A Ga atom (bonded to 4 O; 3.34 Å from the defect) at interstitial H (charge -1; as H on metal; nearest metals In at 1.9 Å, In at 2.0 Å, Ga at 3.2 Å, Ga at 3.3 Å and Ga at 3.4 Å) in InGaZnO4 in the amorphous phase was studied in r2SCAN meta-GGA (remark: such values missed their lab check; a learned potential made the glass; usually not the lowest form at this charge; includes a lasting rearrangement of the glass), where its quadrupole coupling C_Q of ⁷¹Ga equals 20.2 MHz and its field-gradient asymmetry η equals 0.86.